r2SCAN+rVV10 predicts that a bilayer of GaSe-type Ga2SeTe (Se-Ga-Ga-Te from the bottom) on ZrSe2 sliding from AbC AbbA to AbC BccB stacking (bottom-up stacking notation, uppercase anions, strained into a commensurate 1×1 cell) (remark: not checked against measurements; the shear stress is rough) has a peak interlayer shear stress (out of AbC AbbA stacking) of 397 MPa.